Simulation summary

- cubic Zr3Al2O [P4_132], N(O), 1 in 4: r²SCAN+D3(BJ)-ATM density of states within about 0.4 eV of the Fermi level 0.547 states/eV per atom
- monoclinic ordered In0.5Al0.5S [C2/m], Cl(S) (2-fold site), 1 in 16: r2SCAN density of states within about 0.4 eV of the Fermi level 0.053 states/eV per atom
- tetragonal TiPt9Pd2 [P4/mmm], In(Pd), 1 in 4: LDA density of states within about 0.4 eV of the Fermi level 1.020 states/eV per atom
- monoclinic ordered Sn0.1875Ge0.0625Si0.75 [Cm]: PBEsol (remark: doubtful: the average over energy may be far from the value at the Fermi level itself, and can even change the other way) density of states within about 0.4 eV of the Fermi level 0.144 states/eV per atom
- hexagonal Ni10Sn3 [P6_3/m], Sb(Sn), 1 in 6: HSE03 density of states within about 0.4 eV of the Fermi level 0.689 states/eV per atom
- cubic Ti4Co7Ge6 [Im-3m], V(Co) (q = 0) (4-fold site), 34-atom cell: r2SCAN (remark: doubtful: the average over energy may be far from the value at the Fermi level itself, and can even change the other way) density of states within about 0.4 eV of the Fermi level 0.617 states/eV per atom
- AgBF5 [P4/n], O substituting for F (2-fold site), 10% O: HSE12s density of states within about 0.4 eV of the Fermi level 0.203 states/eV per atom
- LaSc2In3 [P4/mmm], Ti substituting for Sc, 1 in 8: r2SCAN density of states within about 0.4 eV of the Fermi level 0.800 states/eV per atom
- cubic RhCoAl2 [Fm-3m], Ga(Co), 1 in 8: r²SCAN+rVV10 density of states within about 0.4 eV of the Fermi level 0.454 states/eV per atom
- orthorhombic NbPd2 [Immm]: OFR2 density of states within about 0.4 eV of the Fermi level 0.635 states/eV per atom
- tetragonal Ti5TaSb2 [P-4m2], V(Sb) (q = 0), 32-atom cell: r2SCAN density of states within about 0.4 eV of the Fermi level 1.133 states/eV per atom
- B2 NiMn [Pm-3m], Bi(Ni), 1 in 16: PBEsol density of states within about 0.4 eV of the Fermi level 0.851 states/eV per atom, spin polarisation near the Fermi level -42.58 %, net spin moment of the cell 66.13 μB, largest spin moment on one atom 3.415 μB
- hexagonal Ti6TaSiC4 [P-6m2], V(Ta) (q = 0), 48-atom cell: MS-PBEl density of states within about 0.4 eV of the Fermi level 0.397 states/eV per atom
- monoclinic Au4Cu3In [C2/m], V(Cu) (q = 0) (next to 8 Au and 4 Cu), 32-atom cell: r²SCAN+SOC density of states within about 0.4 eV of the Fermi level 0.298 states/eV per atom
- hexagonal Ca2HfIr3 [P6_3/mmc]: LAK density of states within about 0.4 eV of the Fermi level 0.617 states/eV per atom
- HfTiCr4 [F-43m], neutral Cr-on-Ti antisite, 24-atom cell: LDA density of states within about 0.4 eV of the Fermi level 0.806 states/eV per atom